We ran optB88-vdW//rev-vdW-DF2 on the reaction Ru(Me-amd)2(CO)2* + O* → Ru(CH3NC(CH3)NCH2)(Me-amd)(CO)2* + OH* on Ru(0001) (Me-amd: N,N'-dimethylacetamidinate) (remark: this method puts whole depositions too far uphill) and found that its reaction energy with each species adsorbed separately is -0.81 eV. When the step from cyclo[C(CHCH)CHCHCHCHCH]* and O* (initial state) to cyclo[C(CHC)CHCHCHCHCH]* and OH* (final state) on the Mo(111) facet is calculated with r2SCAN+rVV10//rev-vdW-DF2 (remark: not checked against measurements), the reaction energy with each species adsorbed separately is 0.08 eV.